First-principles data

- Hf$_{2}$STe$_{3}$ (C2/m), biaxial ε$_{∥}$ = +1%, (100) plane: r²SCAN+D3(BJ) electronic DOS in a window of about ±0.4 eV centered on the Fermi energy 0.162 states/eV per atom, strain energy per atom 1.557 meV atom⁻¹, average in-plane normal stress (+ tensile, − compressive) 0.943 GPa